Simulation summary

Cu2AsCl (P3m1); DFT-PBEsol; electronic DOS in a window of about ±0.2 eV centered on the Fermi energy: 0.386 states/eV per atom; mean Fermi velocity ⟨v_F⟩: 4.838 10⁵ m/s
Co4AuSn5 (P4/mmm); DFT (LDA); electronic DOS in a window of about ±0.2 eV centered on the Fermi energy: 0.911 states/eV per atom; spin polarization ratio near the Fermi energy: -32.36 %; largest single-site spin moment (m_max): 0.440 μB
Sn2VS3Te3 (P3m1); PBEsol+SOC; electronic DOS in a window of about ±0.2 eV centered on the Fermi energy: 0.605 states/eV per atom; largest single-site spin moment (m_max): 1.511 μB; largest magnitude of the atomic orbital moment μ_L: 0.029 μB
Hf3Ru4Al (R-3m); rev-vdW-DF2; electronic DOS in a window of about ±0.2 eV centered on the Fermi energy: 0.401 states/eV per atom
CoAg3 (Pm-3m); MN15-L; electronic DOS in a window of about ±0.2 eV centered on the Fermi energy: 0.364 states/eV per atom; largest single-site spin moment (m_max): 2.228 μB
ScCu3P2 (P-3m1), fixed YCu3P2 cell; r2SCAN+rVV10+SOC; electronic DOS in a window of about ±0.2 eV centered on the Fermi energy: 0.083 states/eV per atom
Cr2MoVN4 (P-6m2), (0001) plane strained biaxially by -1.5%; DFT-PBEsol; electronic DOS in a window of about ±0.2 eV centered on the Fermi energy: 0.485 states/eV per atom; elastic strain energy: 9.283 meV per atom; mean in-plane normal stress in the tension-positive convention: -11.69 GPa
Pd3Ga (Pm-3m); DFT-PBEsol; electronic DOS in a window of about ±0.2 eV centered on the Fermi energy: 0.871 states/eV per atom; mean Fermi velocity ⟨v_F⟩: 3.348 10⁵ m/s; G_H: 52.85 GPa; Young's modulus (Voigt–Reuss–Hill average): 145.1 GPa; elastic stiffness coefficient c11: 226.9 GPa; elastic stiffness coefficient c12: 171.1 GPa
Pd2AgSb (P4/mmm); DFT-PBEsol; electronic DOS in a window of about ±0.2 eV centered on the Fermi energy: 0.459 states/eV per atom; mean Fermi velocity ⟨v_F⟩: 6.391 10⁵ m/s; G_H: 22.80 GPa; Young's modulus (Voigt–Reuss–Hill average): 64.88 GPa; elastic stiffness coefficient c11: 214.1 GPa; elastic stiffness coefficient c12: 65.85 GPa
VPd3 (Pm-3m), +1% biaxial strain in the (001) plane, other dimensions held; rSCAN (remark: doubtful: the cells may be in different spin or electronic states, so their differences needn't come from the stated change); electronic DOS in a window of about ±0.2 eV centered on the Fermi energy: 1.243 states/eV per atom; mean Fermi velocity ⟨v_F⟩: 2.308 10⁵ m/s; spin polarization ratio near the Fermi energy: 77.53 %; largest single-site spin moment (m_max): 1.718 μB
CePtZn2 (Cmcm); DFT-PBEsol (remark: doubtful: the average over energy may be far from the value at the Fermi level itself, and can even change the other way); electronic DOS in a window of about ±0.2 eV centered on the Fermi energy: 1.661 states/eV per atom
Ru9Ni (P-6m2), biaxially strained by -3.6% in the (0001) plane, cell otherwise fixed; DFT-r2SCAN; electronic DOS in a window of about ±0.2 eV centered on the Fermi energy: 0.792 states/eV per atom; elastic strain energy: 96.54 meV per atom; mean in-plane normal stress in the tension-positive convention: -35.15 GPa
InGa4P2N2Sb (Cm), at 2.5 GPa; DFT-r2SCAN; electronic DOS in a window of about ±0.2 eV centered on the Fermi energy: 0.104 states/eV per atom
NiZn2In (P63/mmc); DFT-r2SCAN; electronic DOS in a window of about ±0.2 eV centered on the Fermi energy: 0.277 states/eV per atom
Y2NiZn (P4/mmm); WC; electronic DOS in a window of about ±0.2 eV centered on the Fermi energy: 0.615 states/eV per atom; mean Fermi velocity ⟨v_F⟩: 4.303 10⁵ m/s; G_H: 35.33 GPa; Young's modulus (Voigt–Reuss–Hill average): 92.44 GPa; elastic stiffness coefficient c11: 129.9 GPa; elastic stiffness coefficient c12: 58.14 GPa
Na2Te5 (C2/m); DFT (LDA); electronic DOS in a window of about ±0.2 eV centered on the Fermi energy: 0.083 states/eV per atom
Hf2VS2Se4 (P3m1), fixed Hf2TaS2Se4 cell; DFT-HSE06; electronic DOS in a window of about ±0.2 eV centered on the Fermi energy: 0.044 states/eV per atom; spin polarization ratio near the Fermi energy: 69.35 %; largest single-site spin moment (m_max): 1.389 μB
Hf3Zr3PtSb2 (P-62m), (11-20) plane strained biaxially by +1%; rMS-RPBEl; electronic DOS in a window of about ±0.2 eV centered on the Fermi energy: 0.640 states/eV per atom
Hf6AlGaN2 (Amm2), under uniaxial strain of -0.8% in the [001] direction; DFT-r2SCAN; electronic DOS in a window of about ±0.2 eV centered on the Fermi energy: 0.447 states/eV per atom; elastic strain energy: 0.673 meV per atom; longitudinal stress in uniaxial tension (+) or compression (−): -1.597 GPa
Hf2Co4MgZn (Amm2); DFT-HSE06; electronic DOS in a window of about ±0.2 eV centered on the Fermi energy: 0.091 states/eV per atom
Lu4ScIn5 (P4/mmm); DFT-r2SCAN; electronic DOS in a window of about ±0.2 eV centered on the Fermi energy: 0.711 states/eV per atom
UIr2Ge2 (I4/mmm); HSEsol (remark: not the ground state); electronic DOS in a window of about ±0.2 eV centered on the Fermi energy: 0.279 states/eV per atom; spin polarization ratio near the Fermi energy: -7.72 %; largest single-site spin moment (m_max): 2.065 μB
Co5PtCu (I4mm), shear strain of +2.25% between the [110] and [001] directions; HSE12 (remark: doubtful: the cells may be in different spin or electronic states, so their differences needn't come from the stated change); electronic DOS in a window of about ±0.2 eV centered on the Fermi energy: 0.255 states/eV per atom; spin polarization ratio near the Fermi energy: -19.46 %; largest single-site spin moment (m_max): 2.317 μB
V6PtAl (Pm-3); v2-sregTM; electronic DOS in a window of about ±0.2 eV centered on the Fermi energy: 1.271 states/eV per atom